Simulation summary

At the DFT-PBEsol level, Cu substituting for Rh in ScRh2CoC (P4/mmm) (1 in 12) shows a density of states within about 0.4 eV of the Fermi level of 0.449 states/eV per atom.
According to DFT-HSE06, a chlorine substitutional on nitrogen (ClN) (next to 2 Hf and 4 Sc) in Hf3Sc5N8 (R-3m) (1 out of 16) (remark: doubtful: it includes the strain energy of another functional's geometry) has a substitution energy of 4.32 eV.
At the DFT-PBEsol level, Pd substituting for Y in β-Y2Si2O7 (C2/m) (1 in 6) shows a calculated widest gap near the Fermi level of 2.559 eV and a calculated gap between filled and empty levels of 0.649 eV.
At the DFT-PBEsol level, neutral interstitial boron (B_i) in Ni3Pt3Fe2 (Pmmm) (periodic cell with 32 atoms) shows a density of states within about 0.4 eV of the Fermi level of 0.943 states/eV per atom, a spin polarisation near the Fermi level of -49.79 %, a net spin moment of the cell of 35.74 μB and a largest spin moment on one atom of 3.080 μB.
According to optPBE-vdW, the (010) surface of La3Y2Au3 (Immm) (8.0 Å film) has a density of states within about 0.2 eV of the Fermi level of 1.348 states/eV per atom.
According to GAM, spinel ZnGa2O4 (Fd-3m) has a calculated widest gap near the Fermi level of 2.946 eV and a calculated gap between filled and empty levels of 2.946 eV.
According to DFT (LDA), a cobalt substitutional on platinum (CoPt) in Ag2PtSr5 (P-1) (1 out of 4) (remark: doubtful: it includes the strain energy of another functional's geometry) has a substitution energy of 3.39 eV.
At the DFT (LDA) level, a neutral oxygen-site vacancy (VO) (next to 1 Ti and 1 Zr) in TiZr2Pb3O9 (P3m1) (periodic cell with 30 atoms) shows a calculated widest gap near the Fermi level of 1.419 eV and a calculated gap between filled and empty levels of 0.653 eV.
At the DFT-r2SCAN level, a cadmium substitutional on mercury (CdHg) in SnHgLi2Te4 (I-42m) (1 out of 4) shows a substitution energy of -0.75 eV.
At the DFT-HSE06 level, a neutral strontium-site vacancy (VSr) in RhMgSr2O6 (I4/m) (periodic cell with 30 atoms) (remark: not the ground state) shows a density of states within about 0.4 eV of the Fermi level of 0.098 states/eV per atom, a spin polarisation near the Fermi level of -99.04 %, a net spin moment of the cell of 11 μB and a largest spin moment on one atom of 1.429 μB.
According to DFT-r2SCAN, the (110) surface of Ta3Nb4Mn (P4/mmm) (6.8 Å film) (remark: doubtful: the cells may be in different spin or electronic states, so their differences needn't come from the stated change) has a surface energy of 2.24 J/m2.
At the PET-OMAD-S (machine-learned potential) level, Ga substituting for Pt (next to 8 Cu and 4 Mo) in Mo3Pt2Cu3 (P-4m2) (1 in 8) shows a substitution energy of 0.74 eV.
According to DFT-r2SCAN, Cu4SiGe (Imma) has a volume of 13.1 Å³/atom.
According to HISS, Sn3Ge11Si2 (P3m1) has a calculated gap between filled and empty levels of 0.069 eV.
According to DFT-PBEsol, a neutral manganese-site vacancy (VMn) in GaFeMn2 (Fm-3m) (periodic cell with 32 atoms) has a mean outward shift of the defect site's first shell of neighbours of -0.126 Å and a largest shift of a host atom of 0.246 Å.
According to DFT (LDA), ZnNiPtHf (100) (I-4m2) (9.9 Å thick layer) has a work function of 4.57 eV.
According to DFT-PBEsol, Sn2Ir2Mg (P-3m1) has a lowest optical phonon at the zone centre (negative if imaginary) of 75.90 cm⁻¹.
At the DFT-PBEsol level, a neutral indium-site vacancy (VIn) in In2Cu9Zr (R-3m) (periodic cell with 36 atoms) shows a density of states within about 0.4 eV of the Fermi level of 0.464 states/eV per atom.
According to DFT-r2SCAN, Zr2FeIn (P4/mmm) (remark: doubtful: it relaxed to a cell whose proportions differ from the given one's by over 8%) has a formation energy of -0.24 eV/atom.
At the HLE16 level, NiLuLiGe (F-43m) shows a calculated smallest direct gap of 0.685 eV.
According to DFT (LDA), Fe2Pd6Ag (C2/m) (remark: doubtful: it includes the strain energy of another functional's geometry) has a formation energy of 0.01 eV/atom.
At the DFT-HSE06 level, Zn substituting for Al (next to 1 As and 3 P) in Ga3Al3P5As (P2) (1 in 6) shows a calculated gap between filled and empty levels of 0.000 eV.
At the SevenNet-l3i5 (machine-learned potential) level, Al4Cr2Zr (I4/mmm) shows a bulk modulus of 130 GPa.
According to r²SCAN+SOC, MgLaPd2Zn (I-4m2) (remark: doubtful: it includes the strain energy of another functional's geometry) has a formation energy of -0.68 eV/atom.